Crystal, Space group, Case, Method, Remark, Result
bare Ir(111), -, "ordered monolayer of the carboxylic acid C3H6O2 (R-COOH → RCOO* + ½ H2, R = ethyl), 4.49 molecules per nm², 2 per cell", r2SCAN+rVV10 on rev-vdW-DF2 geometries, not checked against measurements; a thicker slab probably binds a little more strongly, "reaction energy per molecule (from the uncoated surface and the gas, negative if favourable) -1.17 eV"
Ga vacancy near the interface between Al2SiO5 and GaN(0001), -, "depth 6.1 Å in GaN, interface 1 = Ga-polar (0001) GaN meeting Al2SiO5, 4 N nearest neighbours", TASK, one site in one model; the defect moves or rebonds away from this site; a broken-symmetry spin state; the same calculation in HSE06 missed its lab check, effective correlation energy U (charge +1) 0.06 eV
Al(N(CH3)2)2Cl* → Al(N(CH3)2)2* + Cl* on the Al-terminated Ni2Al3(10-11) surface, -, -, r2SCAN+rVV10//rev-vdW-DF2, the same calculation in rev-vdW-DF2 missed its lab check, activation barrier from the adsorbed reactant 1.10 eV; energy of the transition state relative to the gas-phase reactant -2.47 eV
ZrSi2, "Cmcm, orthorhombic", "Fe hopping between interstitial positions, unit cell chosen so that c < a < b", DFT-r2SCAN, -, Bader charge of Fe (at the transition state) -0.51 e; magnetic moment of Fe (at the transition state) 1.45 μB; relaxation volume (at the transition state) 12.9 Å³; shortest Fe-Si distance (at the transition state) 2.19 Å; shortest Fe-Zr distance (at the transition state) 2.75 Å